Simulation summary

r²SCAN+U predicts that orthorhombic GaO3V [Cmcm, no. 63] (T/K = 600) has a frequency below which heat is carried in 100 nm grains (50%) of 135 cm-1 and a frequency below which heat is carried in 100 nm grains (90%) of 307 cm-1.

HSE06 + SOC predicts that holes in rhombohedral Ba4Nb2O12Te [R3m, no. 160] (remark: The holes are so heavy that they may hop rather than move in bands, which the calculation assumes) has a highest power factor over relaxation time (300 K) of 20 ×10¹⁰ W/(m K² s), a highest power factor over relaxation time (600 K) of 25 ×10¹⁰ W/(m K² s) and a highest power factor over relaxation time (900 K) of 25 ×10¹⁰ W/(m K² s).

r²SCAN predicts that tetragonal As2BaCu6 [P4/mmm, no. 123] has a percent change of axes for 1 percent of volume (a) of 0.32 and a percent change of axes for 1 percent of volume (c) of 0.36.

r²SCAN and r²SCAN+rVV10 predicts that monoclinic Ba6SSe3Te2 [C2/m, no. 12] has a highest polar longitudinal frequency of 193 cm-1.

r²SCAN predicts that cubic Ba2O6TeZn [Fm-3m, no. 225] has a specific heat at 300 K of 0.372 J/(g K).

r²SCAN + SOC predicts that holes in orthorhombic CaN6 [Fddd, no. 70] has a Seebeck coefficient at 600 K (doping 1e+18 per cm³) of 856 μV/K, a Seebeck coefficient at 600 K (doping 1e+19 per cm³) of 657 μV/K, a Seebeck coefficient at 600 K (doping 1e+20 per cm³) of 459 μV/K and a Seebeck coefficient at 600 K (doping 1e+21 per cm³) of 258 μV/K.

r²SCAN predicts that MgCd3O4 [Cmmm] (at 300 K) has a median free path (heat carriers) of 62 nm, a median speed (heat carriers) of 2.8 km/s and a median lifetime (heat carriers) of 15 ps.

r²SCAN predicts that trigonal O6SnSrTe [P312, no. 149] has a highest phonon frequency of 708 cm-1, a highest longitudinal phonon frequency at gamma of 708 cm-1, a mean phonon frequency of 374 cm-1, a Debye temperature of the mean phonon frequency of 717 K, a widest phonon gap of 82 cm-1 and a zero point energy of 69.5 meV/atom.

r²SCAN + SOC gives tetragonal ordered Cd0.5Zn0.5Se [I-42d, no. 122] a undoped carriers of each sign (900 K) of 7.3e+15 per cm³.

r²SCAN predicts that rhombohedral C4OTi5 [R-3m, no. 166] has a resistivity at 300 K of 74 μΩ cm.

r²SCAN gives rhombohedral CsIO3 [R3m, no. 160] (T/K = 300) a lattice thermal conductivity of 1.1 W/(m K), an isotopically pure lattice thermal conductivity of 1.1 W/(m K), a lattice thermal conductivity in 100 nm grains of 0.96 W/(m K), a lattice thermal diffusivity of 0.67 mm²/s, an isochoric heat capacity of 1.66 MJ/(m³ K) and a heat capacity weighted anharmonic linewidth percent of frequency of 6.0.

r²SCAN+U predicts that defect pyrochlore CsF6Fe2 [Pnma, no. 62] has a vibrational free energy (50 K) of 44 meV/atom, a vibrational free energy (100 K) of 41 meV/atom, a vibrational free energy (200 K) of 25 meV/atom, a vibrational free energy (298 K) of -1 meV/atom, a vibrational free energy (600 K) of -119 meV/atom and a vibrational free energy (1000 K) of -334 meV/atom.

r²SCAN predicts that perovskite H3MgNa (T/K = 300) has a cubic forces at classical thermal displacements percent of harmonic of 20, a four phonon percent of heat carrying phonons scattering of 13 and a tunnelling percent of conductivity of 8.

r²SCAN and r²SCAN+rVV10 gives tetragonal BiCu2GaSe4 [I-42m, no. 121] (remark: signs depend on the cell's orientation) a Pockels coefficient (r41) of 2.23 pm/V and a Pockels coefficient (r63) of 0.79 pm/V.

HSE06 + SOC gives tetragonal BiCuOSe [P4/nmm, no. 129] a undoped conductivity over relaxation time (600 K) of 0.0091 ×10¹⁸ per Ω m s and a undoped conductivity over relaxation time (900 K) of 0.18 ×10¹⁸ per Ω m s.

r²SCAN predicts that orthorhombic AlCaSiZn2 [Imm2, no. 44] has a highest phonon energy of 46 meV.